Calculated properties

At the r2SCAN+D3(BJ)-ATM level, Si substituting for As in Sc8CAs3S3 (space group R-3m) (1 in 6) (remark: doubtful: it includes the strain energy of another functional's geometry) shows an energy of substitution of 1.85 eV.
At the PET-MAD-S 1.6 (machine-learned potential) level, Cd substituting for Al in Mo5RuAgAl (space group Pmm2) (1 in 4) shows an energy of substitution of 2.57 eV.
According to DFT (PBEsol), a Ti_Ta center in BiTa3K4O12 (space group Im-3m, #229) (1 out of 6) has an energy of substitution of 2.26 eV.
According to hybrid DFT (HSE06), an Ir_Co center in HfCo2Si2 (space group I4/mmm, #139) (1 out of 10) has an energy of substitution of -0.96 eV.
According to PET-OMat-S (machine-learned potential), a Bi_S center (site 2 of 3) in ScNaP2S6 (space group Fdd2, #43) (1 out of 24) has an energy of substitution of 2.61 eV.
At the mBEEF level, a Sb_S center in MoWSSe3 (space group Pmm2, #25) (1 out of 8) (remark: doubtful: it includes the strain energy of another functional's geometry) shows an energy of substitution of 2.47 eV.
According to r2SCAN+SOC, a Ga_In center (next to 4 Au and 2 Ni) in In4Au5Ni (space group P-1, #2) (1 out of 12) (remark: doubtful: it includes the strain energy of another functional's geometry) has an energy of substitution of 0.17 eV.
According to rVV10, Sb substituting for Se in Pb2Cd2S3Se (space group R-3m) (1 in 4) (remark: doubtful: it includes the strain energy of another functional's geometry) has an energy of substitution of 2.27 eV.
According to MACE-MPA-0 (machine-learned potential), Ag substituting for Ni (next to 2 Co, 8 Fe and 2 Ni) in Fe4CoNi3 (space group I4/mmm) (1 in 12) has an energy of substitution of 1.46 eV.
According to SCAN+rVV10, a Pd_Ir center in GaIrFeTi (space group F-43m, #216) (1 out of 8) (remark: doubtful: it includes the strain energy of another functional's geometry) has an energy of substitution of 1.10 eV.
According to DFT (PBEsol), a Br_Te center in Cu2AuGeTe4 (space group I-42m, #121) (1 out of 16) has an energy of substitution of -0.14 eV.
According to HSE06+D3(BJ), a Mg_Bi center in tetradymite-type Bi2Te2Se (1 out of 14) has an energy of substitution of -0.87 eV.